Computed values

cadmium diphosphide (Pna21), In_Cd, 1 in 8
functional: r²SCAN
lattice constant a: 9.892 Å
lattice constant b: 5.456 Å
lattice constant c: 5.243 Å
mean distance from the doped site to its 4 nearest neighbours: 2.612 Å
change in volume per atom: 0.797 %

Be2BO3F (R-3c), N_O, 1 in 18
functional: HSE06
lattice constant a: 4.444 Å
lattice constant c: 25.07 Å
mean distance from the doped site to its nearest neighbour: 1.443 Å
change in volume per atom: 0.700 %

Sc2ZnO4 (Fd-3m)
functional: SevenNet-l3i5 (machine-learned potential)
shear modulus (Hill average): 67.59 GPa
Young's modulus (Hill average): 175.4 GPa
elastic constant C11: 214.4 GPa
elastic constant C12: 109.0 GPa
elastic constant C44: 79.87 GPa
Poisson's ratio (Hill average): 0.297

Al7Ta6 (R-3m), (10-11) facet, 8.7 Å film
functional: PBEsol
surface energy: 2.19 J/m²

CuYSb2 (P4/nmm)
functional: rev-vdW-DF2
remark: doubtful: it includes the strain energy of another functional's geometry
formation energy: -0.64 eV per atom

NaLiTe (P4/nmm), (100) surface, 9.0 Å film
functional: r2SCAN+rVV10
calculated band gap: 2.46 eV

Pb3Ba (R-3m), (0001) facet, 14.2 Å film
functional: r²SCAN
surface energy: 0.38 J/m²

PtAg3 (I4/mmm)
functional: r²SCAN
density of states within about 0.4 eV of the Fermi level: 0.264 states/eV per atom